Calculated properties

Q: What does r²SCAN on r²SCAN+rVV10 geometries give for an unsupported (101) slab of rutile GeO$_2$ (space group P42/mnm) containing 6 cation layers (2×1 cell, with 2 × (O replaced by 2 F) on each face per 46 Å² cell) (remark: not checked against measurements)?
A: The surface energy per unit area (mean of both faces, relative to the crystal and free HF and H2O at 0 K) is 0.60 J/m², the energy relative to the bulk rutile (P42/mnm) phase and free HF and H$_2$O at 0 K is 145.7 meV per cation, the reaction energy relative to the bare film per O replaced by 2 F, consuming HF and releasing H$_2$O (negative if favorable) is -1.716 eV and the unsigned vacuum potential jump ΔV$_{vac}$ between opposite faces is 0.00 eV.

Task: estimate the r²SCAN molecular dynamics result for one impact of a neutral 25 eV Ar atom on silicon (100)-(2×1) with each dimer atom bonded to one hydrogen, after 6.8 per nm² of the hydrogen is replaced by fluorine (incident along the normal, aimed at a point 0.1 Å from the highest Si atom, on a line that passes 0.59 Å from F 1.5 Å above the top and 0.10 Å from Si at the top, slab at 0 K, depths below the host's highest atom, negative above it) (remark: one trajectory, not a mean).
Answer: depth of the incident particle at 42.3 fs -1.65 Å, depth of the incident particle at 61.7 fs -1.13 Å, depth of the incident particle at 101.8 fs -0.96 Å, depth of the incident particle at 141.9 fs -1.31 Å, depth of the incident particle at 210.9 fs -2.53 Å and depth of the incident particle at 243.9 fs -3.17 Å

Q: What does rev-vdW-DF2 give for SiH$_2$Cl$_2$* dissociation to SiHCl$_2$* + H* on the Ru/Si termination of CsCl-type RuSi(110), Si-precovered at 14.4 nm⁻² (0.97 nm² cell) (remark: this method missed its lab check on clean surfaces' barriers)?
A: The activation energy (E$_a$) relative to the adsorbed reactant state is 0.73 eV and the transition-state energy relative to the gas-phase reactant is 0.35 eV.

Task: estimate the HSE06 result for a regular Si atom (as a self-trapping site) near the interface of La-doped HfO2/SiO2 on Si(001) (2.0 Å into the amorphous SiO2 from interface 4, the lower (001) face of Si against SiO2, at a site bonded to 4 O, Fermi level at the VBM of Si) (remark: one site in one model; not checked against measurements).
Answer: formation energy relative to the as-built neutral site at charge 0 0.00 eV

Task: estimate the rev-vdW-DF2//r²SCAN+rVV10 result for the etch step (*N)HfF3 + HCl(g) → *NH + HfClF3(g) (HCl breaking the last Hf-N back bond; once the site has reacted with 2 HF; Hf in place of the reacting Si atom; the site also has a dative bond to *NH2) on NH$_2$/NH-terminated β-Si$_3$N$_4$(0001) (6.0 and 6.0 nm⁻², respectively) (1.50 nm² cell) (remark: not checked against measurements).
Answer: reaction energy at infinite separation of both reactants and products 0.46 eV, reaction energy before product desorption, relative to the separated reactants -1.38 eV and product desorption energy 1.84 eV

Q: What does rev-vdW-DF2 give for the reaction NiH(tmeda)Cl* + H* → Ni(tmeda)Cl* + H2* on Al-terminated NiAl(100) (tmeda: tetramethylethylenediamine) (remark: this method puts whole depositions too far uphill)?
A: The reaction energy with each species adsorbed separately is 1.11 eV.

Task: estimate the r2SCAN result for the Ta-doped Σ3 (112)[1$\bar{1}$0] symmetric tilt grain boundary of fcc Rh (substituting for Rh, 5.65 solute atoms per nm²) (remark: the solute's site lies off the boundary plane).
Answer: minimum Ta-Rh distance 2.68 Å, shortest tantalum-tantalum distance 2.69 Å, net atomic charge of the Ta solute from Bader analysis 1.36 e and dilation normal to the GB plane relative to the clean GB 0.10 Å

Q: What does HSE06 give for a Ga dangling bond (backed by three N) with added NH2 near the interface of SiO2 on the polar faces of GaN (0.7 Å into the GaN from interface 1, the Ga face, (0001), of GaN against SiO2) (remark: one site in one model; shallow levels aren't counted; a lower structure may be missing; the passivant also bonds to other atoms; its depth differs with its charge)?
A: The stable charge state at the VBM of GaN is 2 e and the q (E$_F$ at GaN CBM) is 0.00 e.

Q: What does RPBE//rev-vdW-DF2 give for the reaction Al(CH3)2Cl2* + ZrCl3* → Zr(CH3)Cl3* + Al(CH3)Cl2* on Al-terminated D023-ZrAl3(110) (remark: the saddle is only one stage's, and another may be higher; DFT didn't follow the whole path)?
A: The E$_{TS}$ − E$_{IS}$, with the reactants adsorbed separately as the initial state is 0.79 eV.

Q: What does optB88-vdW on rev-vdW-DF2 geometries give for an ordered monolayer of the alcohol C4H10O (R-OH → RO* + ½ H2, R = butyl) on clean Ag(111) (remark: not checked against measurements; a small difference, which magnifies errors)?
A: The grafting energy per additional molecule between grafting densities of 3.97 and 4.63 nm⁻² (negative = favourable) is -0.4 eV and the grafting energy per additional molecule between grafting densities of 4.63 and 5.56 nm⁻² (negative = favourable) is 0.0 eV.

Q: What does ωB97M-V/SMD//B3LYP-D4 with 12 explicit outer waters give for aqueous [In(C3H4N2)2(OH)(H2O)3]²⁺ (octahedral, singlet, ligand bound by 2 ring N, protonated at ring N ×2; ligand, in any protonation state: pyrazole)?
A: The total IAO charge of the explicit outer hydration shell is 0.46 e.

Q: What does HSE06 ΔSCF on r²SCAN+rVV10 geometries give for a surface Hf atom (bonded to 3 O and 4 F, and to Cl of the adsorbate; 2.1 Å below the adsorbate-free surface's top heavy atom) beside intact adsorbed AlMe2Cl on monoclinic HfO$_2$ ($\bar{1}$11) surface after fluorination (18.3 × 10¹⁴ F atoms/cm²) (coverage 0.76 per nm²) (remark: its lab check passed, but had no case like this; the surface is metastable, as it has a lower form; its calibration, in a metal, may not carry over; a bond of the surface opens; less sure, as electrons probably drifted into a level that the hole pulls down; less sure for a transition metal in a compound)?
A: The Hf 4f7/2 core-level binding energy (CLBE, from the surface's pre-adsorption vacuum level, aligned to one measured peak) is 25.00 eV.

Q: What does rev-vdW-DF2 give for the band of the Si-O stretch of O bonded to Hf and Si (mixed with the Si-O stretch of OH bonded to Si; one mode per cell) at the reacting site before the step O-H* + O-Hf(C5H5)(NMe2)2* → (O)2Hf(C5H5)(NMe2)* + HNMe2 (earlier: HfCp(NMe2)3 binds at O-H and loses NMe2 as HNMe2) on a-SiO$_2$ surface at a coverage of 4.1 OH/nm² (1.5 nm² cell) (remark: one small patch, and a learned potential made the glass)?
A: The mean bond length ⟨r⟩ of the stretching bonds is 1.627 Å.

Q: What does optB88-vdW//rev-vdW-DF2 give for MoBr$_4$* + H* → MoBr$_3$* + HBr* on Si-terminated Mo$_3$Si(110) with a H precoverage of 14.8 per nm² (1.35 nm² cell) (remark: the same calculation in rev-vdW-DF2 missed its lab check on clean surfaces' barriers; the layer rearranges into a higher form than its reference, and a lower one may exist; an adsorbed state may be short-lived; the barrier may be too high, as the path starts above the reactants' lowest state)?
A: The E$_{TS}$ − E$_{IS}$, with the reactants adsorbed separately as the initial state is 2.15 eV.

Task: estimate the HISS result for a vacancy of Ga next to interstitial H in β-Ga2O3 [C2/m] (on the Ga site with 4 O neighbours at a mean 1.84 Å, net spin 1 μB at charge +1 and 2 μB at charge 0, in a metastable form at charge +1) (remark: may be a broken-symmetry spin state; one charge is never the lowest (negative U); the spin is unsure; such values missed their lab check).
Answer: photon energy of vertical emission on electron capture at charge +1, if radiative 2.31 eV and vertical excitation energy from the defect level to the CBM, initial charge state 0 5.23 eV

Task: estimate the r²SCAN+rVV10 result for the reaction Ge-Se + HCl → Ge-Cl + H-Se of one molecule with one Ge-Se bond in amorphous GeSe2 (at one 2.38 Å bond picked as typical, with the attacked Ge bonded to 4 Se, and the leaving Se to 2 Ge at an angle of 80° to the bond) (remark: a learned potential made the glass; the highest of 2 saddles).
Answer: ΔZPE‡ relative to the separated gas molecule and glass host 0.00 eV

Q: What does ωB97M-V/C-PCM//B3LYP-D4 give for the combined attack of H$_3$PO$_4$ and H$_3$O⁺ on a Si(OH)$_2$F-OSiH$_3$ cluster representing SiO$_2$ with Si–O bond rupture in aqueous medium (3 further explicit waters, etchant at 1 mol/L, its parts already together, associative path) (remark: this method missed its lab check; the change with temperature is unreliable)?
A: The log10 of the Eyring rate constant per bond (s⁻¹) at 80 °C and 1 M preassociated etchant is -0.8 and the log10 of the Eyring rate constant per bond (s⁻¹) at 160 °C and 1 M preassociated etchant is -0.4.

Task: estimate the LAK on r²SCAN geometries result for an O atom (bonded to 1 In and 2 Ga; 3.29 Å from the defect) at an O vacancy (charge +2; the missing O was bonded to 1 In and 2 Ga; nearest metals Ga at 2.1 Å, Ga at 2.3 Å, In at 2.4 Å, Ga at 3.1 Å and Ga at 3.2 Å) in amorphous ternary oxide containing indium and gallium in a mole ratio of 1 to 5 (remark: such values missed their lab check; a learned potential made the glass; includes a lasting rearrangement of the glass).
Answer: C_Q (e²qQ/h) of ¹⁷O 4.96 MHz

Q: What does HSE06 on r²SCAN geometries give for an In atom (bonded to 6 O at 2.11 to 2.44 Å) in a-In–Ga–Zn–O with cation ratio In:Ga:Zn = 3:2:1 (defect-free, quenched sample 5) (remark: such values missed their lab check, which had only other elements; a learned potential made the glass)?
A: The ¹¹⁵In quadrupolar coupling constant C_Q is 230 MHz.

Q: What does HSEsol give for a C vacancy defect adjacent to a vanadium-for-Si substitution in 4H-silicon carbide (in its lowest form at each charge) (remark: not checked against measurements)?
A: The Ω$_{rel}$ for q = +1 with E$_F$ at the valence-band maximum is -0.2 Å³, the relaxation volume (charge state +1, electron reservoir at the CBM) is 0.2 Å³, the formation energy shift per percent of tensile biaxial (001) strain, q = +1, at E$_F$ = E$_V$ is -52 meV/% and the strain derivative of the defect formation energy under uniaxial tension along [100], charge state +1, Fermi level at the VBM is -20 meV/%.

Task: estimate the RPBE on rescaled r²SCAN geometries result for the interstitial-interstitial B–C complex in Mo (molybdenum) [Im$\bar{3}$m] (108-site supercell, 1.58 Å apart, sharing no host neighbours, B beside 4 Mo, C beside 4 Mo) (remark: not checked against measurements; the interaction reaches far, so further shells and periodic images may matter).
Answer: binding energy of the complex (positive if association is favoured) -0.958 eV

Task: estimate the rev-vdW-DF2 result for θ-phase CuAl$_2$(101) slab with Al/Cu-terminated face carrying an adlayer of P atoms (1.41 nm² cell) (remark: not checked against measurements; the surface itself rearranges; may be far too high, as forms that rebuild the surface were set aside).
Answer: E$_f$ per adsorbate at 10.7 nm⁻² (average, referenced to PH$_3$(g) and H$_2$(g)) -0.64 eV and E$_f$ per adsorbate at 12.8 nm⁻² (average, referenced to PH$_3$(g) and H$_2$(g)) -0.55 eV

Q: What does transition-state theory on r²SCAN+rVV10 give for one Cl2 molecule in amorphous SiO2 with one OH group to six Si (modelled as Si36O75H6) (remark: not checked against measurements; the glass is a bond-switching model; may hold only below about 10^3 Pa; uncertain by an order of magnitude or more; a real film may be far more permeable; in some cells a lower path may be missing, or counted from a lower form of the glass)?
A: The 5-cell median of log₁₀ permeability at 25 °C in the dilute limit, with permeability in mol·m/(m²·s·Pa) is -36.4.

Q: What does transition-state theory on HSE06-D3(BJ)//r²SCAN+rVV10 give for the reaction O-H* + Si2Cl6 → O-Si(SiCl3)Cl2* + HCl (first ligand exchange; SiCl3 = trichlorosilyl) on hydroxylated wurtzite ZnO(10-10), with 3.0 terminal OH, 3.0 bridging OH and 3.0 H2O per nm² (1.34 nm² cell) (remark: r2SCAN+rVV10 missed its lab check on barriers; a barrierless path may exist; a lower path may exist; a more strongly bound state lies off this path)?
A: The common logarithm of the rate constant in s⁻¹ for the adsorbed reactant to cross the barrier at 100 °C is 7.0, the common logarithm of the rate constant in s⁻¹ for the adsorbed reactant to cross the barrier at 200 °C is 8.2, the common logarithm of the rate constant in s⁻¹ for the adsorbed reactant to cross the barrier at 300 °C is 9.0 and the common logarithm of the rate constant in s⁻¹ for the adsorbed reactant to cross the barrier at 400 °C is 9.6.

Task: estimate the PBEsol result for Nb_4 cluster on the clean TaC(100) surface (unreacted with the surface) (remark: the same calculation in r2SCAN+rVV10 missed its lab check).
Answer: relative energy of the upright or heaped isomer with respect to the flat-lying isomer 3.45 eV

Q: What does r²SCAN + transition-state theory give for H in an interstitial position in amorphous In-Ga-Sn-Zn oxide (In:Ga:Sn:Zn = 2:1:1:2) (145-atom sample no. 2) (remark: a learned potential made the glass; the activation energy is too high, to judge by measurements on In-Ga-Zn oxides)?
A: The E$_a$(D) of the defect (q = +1, 100–400 °C) is 1.29 eV and the log10 of the diffusion pre-exponential factor D$_0$ in cm²/s, charge state +1, 100 to 400 °C is -1.2.

Q: What does PBEsol on r²SCAN+rVV10 geometries give for LaLuO$_3$ crystallized in a perovskite lattice ((110) film at -2% biaxial strain, space group Pnma, pseudocubic axes a ≤ b) (remark: not checked against measurements)?
A: The average oxygen Born charge along a is -2.72 e, the site-averaged b-axis Born effective charge of oxygen is -2.72 e and the average dynamical effective charge of oxygen in the c direction is -2.54 e.

Task: estimate the HSE06 on r²SCAN geometries result for a Zn atom (bonded to 4 O at 1.90 to 2.11 Å) in amorphous ternary oxide containing indium and zinc in a mole ratio of 1 to 5 (defect-free, quenched sample 5) (remark: such values missed their lab check; a learned potential made the glass).
Answer: ⁶⁷Zn quadrupole coupling C_Q (eQV_zz/h) 21.3 MHz

Task: estimate the r²SCAN+rVV10 result for a bilayer of PtSSe (Se-Pt-S from the bottom) on H-MoTe2 in AbA BaC stacking (sites lettered from the bottom, anions in capitals, strained to a common lattice) (remark: not checked against measurements).
Answer: computed bandgap energy 1.00 eV

Q: What does DD-RSH-CAM + a hydrogenic model with r²SCAN's band mass give for a Te-for-As substitution (Te$_\text{As}$) in ordered In$_{0.75}$Al$_{0.25}$As [P$\bar{4}$3m] (an ordered alloy) (remark: spin-orbit coupling matters here, and is left out; this method missed its lab check)?
A: The (0/+) defect level above the top of the valence band is 1.15 eV and the (0/+) defect level below the bottom of the conduction band is 0.00 eV.

Task: estimate the optB88-vdW//rev-vdW-DF2 result for Hf(NH$_3$)Br$_4$* → Hf(HBr)(NH$_2$)Br$_3$* on Hf/N-terminated HfN(100) (remark: the same calculation in rev-vdW-DF2 missed its lab check).
Answer: activation energy (E$_a$) relative to the adsorbed reactant state 1.63 eV

Q: What does r²SCAN+rVV10 give for two GaSe-type Ga$_2$SSe layers, S-Ga-Ga-Se (from the bottom) on Se-Ga-Ga-S (from the bottom), AbbA BaaB stacked (sites lettered from the bottom, anions in capitals) (remark: not checked against measurements)?
A: The computed bandgap energy is 2.24 eV.